Simulation summary

1. ZrIrPtZn intermetallic in I-4m2: r2SCAN meta-GGA electric field gradient Vzz at Ir 7.49 ×10²¹ V/m², EFG asymmetry parameter η at the Ir site 0.00
2. MoMnRh14 in P4/mmm: r2SCAN meta-GGA electric field gradient Vzz at Mo -1.40 ×10²¹ V/m², EFG asymmetry parameter η at the Mo site 0.00, abs(CQ) for Mo 0.747 MHz, highest Mo NQR frequency 0.224 MHz, electric field gradient Vzz at Mn 0.78 ×10²¹ V/m², EFG asymmetry parameter η at the Mn site 0.00
3. Mg2Pd5Pt intermetallic in Pbam: r2SCAN meta-GGA electric field gradient Vzz at Pt -8.23 ×10²¹ V/m², EFG asymmetry parameter η at the Pt site 0.16
4. Li2Mg3Ir2Al in P-4m2: r2SCAN meta-GGA electric field gradient Vzz at Ir 3.49 ×10²¹ V/m², EFG asymmetry parameter η at the Ir site 0.85, abs(CQ) for Ir 68.9 MHz, highest Ir NQR frequency 38.4 MHz
5. IrPtAg intermetallic in P4/nmm: r2SCAN meta-GGA electric field gradient Vzz at Ag -0.12 ×10²¹ V/m²
6. Ba2Pt6InAl intermetallic in R-3m: r2SCAN meta-GGA electric field gradient Vzz at Pt 25.8 ×10²¹ V/m², EFG asymmetry parameter η at the Pt site 0.64
7. AuSc6Se3S2 in C2/m: r2SCAN meta-GGA electric field gradient Vzz at Au 3.89 ×10²¹ V/m², EFG asymmetry parameter η at the Au site 0.45, abs(CQ) for Au 51.4 MHz, highest Au NQR frequency 26.6 MHz
8. Ca4Ir intermetallic in I41/amd: r2SCAN meta-GGA electric field gradient Vzz at Ir -11.0 ×10²¹ V/m², EFG asymmetry parameter η at the Ir site 0.00
9. Pd2CuAu2 intermetallic in C2/m: r2SCAN meta-GGA electric field gradient Vzz at Au 2.14 ×10²¹ V/m², EFG asymmetry parameter η at the Au site 0.05, abs(CQ) for Au 28.3 MHz, highest Au NQR frequency 14.1 MHz
10. Y2ZrRhPt2Zn3 in Amm2: r2SCAN meta-GGA electric field gradient Vzz at Y -1.86 ×10²¹ V/m²
11. Cu2AuSiSe4 in I-42m: r2SCAN meta-GGA electric field gradient Vzz at Au 10.1 ×10²¹ V/m², EFG asymmetry parameter η at the Au site 0.00
12. AuInGeS3 in Cmcm: r2SCAN meta-GGA electric field gradient Vzz at Au -43.0 ×10²¹ V/m², EFG asymmetry parameter η at the Au site 0.11, abs(CQ) for Au 569 MHz, highest Au NQR frequency 285 MHz
13. Ca4IrIn intermetallic in C2/c: r2SCAN meta-GGA electric field gradient Vzz at Ir -39.9 ×10²¹ V/m², EFG asymmetry parameter η at the Ir site 0.07, abs(CQ) for Ir 787 MHz, highest Ir NQR frequency 394 MHz
14. CuAg4Au4 intermetallic in I4/mmm: r2SCAN meta-GGA electric field gradient Vzz at Au 3.91 ×10²¹ V/m², EFG asymmetry parameter η at the Au site 0.07, abs(CQ) for Au 51.7 MHz, highest Au NQR frequency 25.9 MHz
15. Ca2Pd3AuIn2 in P3m1: r2SCAN meta-GGA electric field gradient Vzz at Au -2.11 ×10²¹ V/m², EFG asymmetry parameter η at the Au site 0.00, abs(CQ) for Au 27.9 MHz, highest Au NQR frequency 13.9 MHz
16. La6Ir2AsSe3 in C2/m: r2SCAN+rVV10 electric field gradient Vzz at Ir 13.2 ×10²¹ V/m², EFG asymmetry parameter η at the Ir site 0.86, abs(CQ) for Ir 261 MHz, highest Ir NQR frequency 146 MHz
17. Na2AuSb in Cmcm: r2SCAN+rVV10 electric field gradient Vzz at Au -40.5 ×10²¹ V/m², EFG asymmetry parameter η at the Au site 0.57
18. CmNi2Pt3 in P6/mmm: r2SCAN meta-GGA electric field gradient Vzz at Pt -23.9 ×10²¹ V/m², EFG asymmetry parameter η at the Pt site 0.35
19. Ir4PtAl5 intermetallic in P4/mmm: r2SCAN meta-GGA electric field gradient Vzz at Pt 2.70 ×10²¹ V/m², EFG asymmetry parameter η at the Pt site 0.00
20. Y3Mg2RhIr2Sn in Amm2: r2SCAN meta-GGA electric field gradient Vzz at Ir -23.2 ×10²¹ V/m², EFG asymmetry parameter η at the Ir site 0.83, abs(CQ) for Ir 458 MHz, highest Ir NQR frequency 254 MHz
21. gold indium oxide AuInO2 in P63/mmc: r2SCAN meta-GGA electric field gradient Vzz at Au -28.4 ×10²¹ V/m², EFG asymmetry parameter η at the Au site 0.00, abs(CQ) for Au 376 MHz, highest Au NQR frequency 188 MHz
22. cesium lead mercury chloride CsPbHgCl5 in C2/c: r2SCAN+rVV10 electric field gradient Vzz at Hg -11.9 ×10²¹ V/m², EFG asymmetry parameter η at the Hg site 0.67, abs(CQ) for Hg 111 MHz, highest Hg NQR frequency 59.7 MHz
23. YPdAu2 in Fmmm: r2SCAN meta-GGA electric field gradient Vzz at Au -7.96 ×10²¹ V/m², EFG asymmetry parameter η at the Au site 0.40, abs(CQ) for Au 105 MHz, highest Au NQR frequency 54.0 MHz
24. iridium triarsenide in Im-3: r2SCAN meta-GGA electric field gradient Vzz at Ir -2.56 ×10²¹ V/m², EFG asymmetry parameter η at the Ir site 0.00, abs(CQ) for Ir 50.6 MHz, highest Ir NQR frequency 25.3 MHz